DFT results

We ran DFT-r2SCAN on Sr2Pd3AuBi4 in P-4m2, No. 115 and found that its near-Fermi-level density of states (DOS, window half-width ≈ 0.2 eV) is 0.423 states/eV per atom.
We ran DFT (LDA) on Y2Cd3Si2 in C2/m, No. 12 (keeping the Y2Al3Si2 lattice) and found that its near-Fermi-level density of states (DOS, window half-width ≈ 0.2 eV) is 0.465 states/eV per atom.
When HgCuSSe in P3m1, No. 156 is calculated with DFT-r2SCAN, the near-Fermi-level density of states (DOS, window half-width ≈ 0.2 eV) is 0.534 states/eV per atom.
When Sc4ZrLi5 in P4/mmm is calculated with BEEF-vdW, the near-Fermi-level density of states (DOS, window half-width ≈ 0.2 eV) is 1.318 states/eV per atom.
We ran HSE06+D3(BJ) on 1T-TiSe2 in P-3m1, No. 164 (-0.75% uniaxial strain parallel to [11-20]) and found that its near-Fermi-level density of states (DOS, window half-width ≈ 0.2 eV) is 0.097 states/eV per atom.
When Rh2Pd3 in R-3m, No. 166 (at a pressure of 4 GPa) is calculated with DFT (LDA), the near-Fermi-level density of states (DOS, window half-width ≈ 0.2 eV) is 1.707 states/eV per atom.
When Mg4IrPtIn2 in P-6m2, No. 187 is calculated with DFT (LDA), the near-Fermi-level density of states (DOS, window half-width ≈ 0.2 eV) is 0.503 states/eV per atom.
We ran DFT-r2SCAN on VPdAu in Pmmm and found that its near-Fermi-level density of states (DOS, window half-width ≈ 0.2 eV) is 0.699 states/eV per atom.
We ran DFT-PBEsol on La3Cu in Imm2, No. 44 and found that its near-Fermi-level density of states (DOS, window half-width ≈ 0.2 eV) is 1.062 states/eV per atom, its average electron speed at the Fermi level is 2.660 10⁵ m/s and its energy per atom referenced to the Cmcm structure is 46.19 meV/atom.
We ran DFT-r2SCAN on Co3AgCu2 in P3m1 and found that its near-Fermi-level density of states (DOS, window half-width ≈ 0.2 eV) is 0.541 states/eV per atom, its spin polarization ratio near the Fermi energy is -50.54 % and its maximum atom-resolved spin moment is 1.960 μ_B.
We ran mBEEF on Ta4C3 in R-3m (on the lattice of Hf4C3) and found that its near-Fermi-level density of states (DOS, window half-width ≈ 0.2 eV) is 0.282 states/eV per atom.
We ran DFT (LDA) on ZrPd5Ga in P4/mmm (-1% uniaxial strain along [001]) and found that its near-Fermi-level density of states (DOS, window half-width ≈ 0.2 eV) is 0.171 states/eV per atom.
We ran LAK on Ni4Ru3Al in Pmmm, No. 47 ((001) biaxial strain, ε = +1.5%) and found that its near-Fermi-level density of states (DOS, window half-width ≈ 0.2 eV) is 1.157 states/eV per atom.
When NiCuAl4 in P3m1, No. 156 ((10-10) biaxial strain, ε = -1%) is calculated with DFT-PBEsol, the near-Fermi-level density of states (DOS, window half-width ≈ 0.2 eV) is 0.340 states/eV per atom and the mean in-plane normal stress in the tension-positive convention is -2.042 GPa.
When Ba2InSbP in P2_1/m, No. 11 (at a pressure of 0.5 GPa) is calculated with DFT-HSE06, the near-Fermi-level density of states (DOS, window half-width ≈ 0.2 eV) is 0.344 states/eV per atom.
When BaGd2Se3 in P-3m1 is calculated with DFT (LDA) (remark: not the ground state), the near-Fermi-level density of states (DOS, window half-width ≈ 0.2 eV) is 1.353 states/eV per atom, the spin polarization ratio near the Fermi energy is -73.88 % and the maximum atom-resolved spin moment is 6.767 μ_B.
We ran DFT-r2SCAN on LiYbSn in P-6m2, No. 187 and found that its near-Fermi-level density of states (DOS, window half-width ≈ 0.2 eV) is 0.376 states/eV per atom.
When RuRh2Al3 in P-3m1, No. 164 is calculated with vdW-DF-cx, the near-Fermi-level density of states (DOS, window half-width ≈ 0.2 eV) is 0.196 states/eV per atom.
When Fe4Ni3 in I4/mmm, No. 139 (-2.4% uniaxial strain parallel to [001]) is calculated with DFT-r2SCAN, the near-Fermi-level density of states (DOS, window half-width ≈ 0.2 eV) is 0.811 states/eV per atom, the spin polarization ratio near the Fermi energy is -67.94 %, the maximum atom-resolved spin moment is 2.867 μ_B, the E_strained − E_unstrained is 3.666 meV/atom and the tension-positive uniaxial stress is -3.929 GPa.
When HfSnS2Se2 in Cm is calculated with rVV10, the near-Fermi-level density of states (DOS, window half-width ≈ 0.2 eV) is 0.225 states/eV per atom, the modulus of rigidity (Hill average) is 15.51 GPa, the Young's modulus (Voigt–Reuss–Hill average) is 39.90 GPa and the Poisson's ratio (Voigt–Reuss–Hill average) is 0.286.
We ran DFT-HSE06 on rock-salt CdTe (+1.5% biaxial strain parallel to (111), zero out-of-plane strain) and found that its near-Fermi-level density of states (DOS, window half-width ≈ 0.2 eV) is 0.328 states/eV per atom, its average electron speed at the Fermi level is 5.040 10⁵ m/s, its E_strained − E_unstrained is 3.024 meV/atom and its mean in-plane normal stress in the tension-positive convention is 1.657 GPa.
We ran DFT-PBEsol on MgNi4Ga3 in R-3m, No. 166 (at a pressure of 4 GPa) and found that its near-Fermi-level density of states (DOS, window half-width ≈ 0.2 eV) is 0.436 states/eV per atom.
We ran BLYP on HgAl8 in I4/mmm, No. 139 (remark: doubtful) and found that its near-Fermi-level density of states (DOS, window half-width ≈ 0.2 eV) is 0.319 states/eV per atom.
We ran DFT-PBEsol on Cd6Si2NF in Fm-3m (on the lattice of Ca6Si2NF) and found that its near-Fermi-level density of states (DOS, window half-width ≈ 0.2 eV) is 0.437 states/eV per atom.
When Ga2Al2NAs3 in Cm, No. 8 is calculated with DFT-PBEsol, the near-Fermi-level density of states (DOS, window half-width ≈ 0.2 eV) is 0.043 states/eV per atom.
We ran LAK on CoPt in P-3m1 and found that its near-Fermi-level density of states (DOS, window half-width ≈ 0.2 eV) is 0.679 states/eV per atom, its average electron speed at the Fermi level is 4.823 10⁵ m/s, its spin polarization ratio near the Fermi energy is -47.22 % and its maximum atom-resolved spin moment is 2.150 μ_B. Experimentally, CoPt (CuAuI type, P4/mmm) has an ordered moment of 1.6 μB (for Co, ordered).
When Sr2Pd4As3Sb in P-4m2, No. 115 is calculated with SOGGA, the near-Fermi-level density of states (DOS, window half-width ≈ 0.2 eV) is 0.494 states/eV per atom.
We ran DFT-PBEsol on Ga5N2PSb2 in R3m, No. 160 (at a pressure of 7.5 GPa) and found that its near-Fermi-level density of states (DOS, window half-width ≈ 0.2 eV) is 0.273 states/eV per atom.
We ran BEEF-vdW on Co2Ni3Pd3 in P2/m, No. 10 (+2% uniaxial strain parallel to [010]) and found that its near-Fermi-level density of states (DOS, window half-width ≈ 0.2 eV) is 1.152 states/eV per atom, its spin polarization ratio near the Fermi energy is -74.59 % and its maximum atom-resolved spin moment is 1.858 μ_B.
We ran DFT-PBEsol on CrPd2Rh in P4/mmm, No. 123 and found that its near-Fermi-level density of states (DOS, window half-width ≈ 0.2 eV) is 1.330 states/eV per atom, its average electron speed at the Fermi level is 2.921 10⁵ m/s, its spin polarization ratio near the Fermi energy is 43.03 % and its maximum atom-resolved spin moment is 2.380 μ_B.
When NiB4 in R-3m (+1.6% biaxial strain in the (0001) plane) is calculated with OFR2, the near-Fermi-level density of states (DOS, window half-width ≈ 0.2 eV) is 0.181 states/eV per atom, the E_strained − E_unstrained is 4.557 meV/atom and the mean in-plane normal stress in the tension-positive convention is 6.350 GPa.
We ran DFT-r2SCAN on NbIr in P4/mmm (-2% uniaxial strain along [001]) and found that its near-Fermi-level density of states (DOS, window half-width ≈ 0.2 eV) is 0.766 states/eV per atom, its average electron speed at the Fermi level is 6.370 10⁵ m/s and its tension-positive uniaxial stress is -6.956 GPa.